compound, space group, system, functional, remark, result
zirconium nitride (Zr₆N₅), No. 12, "nitrogen-site carbon (site 1 of 3), 1 in every 15 substituted", GGA-PBEsol, -, substitution energy 1.54 eV
Zr-Rh-In compound Zr₂Rh₂In, No. 127, "neutral rhodium-on-indium antisite, 30-atom host supercell", BEEF-vdW, -, density of states within about 0.4 eV of the Fermi energy 0.696 states/eV per atom
RbBS₃, No. 14, -, r2SCANh, -, calculated largest energy gap near the Fermi level 3.425 eV; calculated E_LUMO − E_HOMO 3.425 eV
SnSiS₂Te₂, No. 4, -, MS0, doubtful, hole eff. mass (directional harmonic avg.) 1.815 m_e
palladium bismuth oxide (Pd₆BiO₈), No. 225, "neutral palladium vacancy, relative to the pure elements, supercell of 30 atoms", MS1, doubtful: it includes the strain energy of another functional's geometry, defect formation enthalpy ΔHf 1.22 eV
Rb3AuI2, I4/mmm, -, HSE, -, volume per atom 49.9 A^3/atom
thallium gold sulfide (Tl₂Au₄S₃), No. 59, "neutral interstitial sulfur, relative to the pure elements, supercell of 36 atoms", HSE, -, defect formation enthalpy ΔHf 0.84 eV
Mn-Co-Pt-Ni compound MnCoPt₄Ni₈, No. 2, -, GGA-PBEsol, -, mean Mn–neighbor distance (12 nearest neighbors) 2.631 angstrom